Calculated properties

Bi3O3S (R-3) / r²SCAN / colour CIELAB (L*) 53 / colour CIELAB (a*) -5 / colour CIELAB (b*) -8 / colour CIELAB (C*) 9
Hf4Ru3Ir (I4/mmm) / r²SCAN / colour CIELAB (L*) 74 / colour CIELAB (a*) 3 / colour CIELAB (b*) 3 / colour CIELAB (C*) 4
Zr4InGa (P4/mcc) / r²SCAN / colour CIELAB (L*) 76 / colour CIELAB (a*) 0.00 / colour CIELAB (b*) 1 / colour CIELAB (C*) 1
Ti₃FePd₂Al₃ (P-62m, no. 189) / r²SCAN / colour CIELAB (L*) 77 / colour CIELAB (a*) 0.00 / colour CIELAB (b*) 3 / colour CIELAB (C*) 3
Y₄MgGa₁₂ (Im-3m, no. 229) / r²SCAN / colour CIELAB (L*) 86 / colour CIELAB (a*) 0.00 / colour CIELAB (b*) 1 / colour CIELAB (C*) 1
Ba₂IrN₂ (I4/mmm, no. 139) / r²SCAN / colour CIELAB (L*) 54 / colour CIELAB (a*) 1 / colour CIELAB (b*) -10 / colour CIELAB (C*) 10
PuGa2 (P6/mmm) / r²SCAN / colour CIELAB (L*) 70 / colour CIELAB (a*) 6 / colour CIELAB (b*) -3 / colour CIELAB (C*) 7
Ag3ZnGa7 (C2/m) / r²SCAN / colour CIELAB (L*) 91 / colour CIELAB (a*) 0.00 / colour CIELAB (b*) 1 / colour CIELAB (C*) 1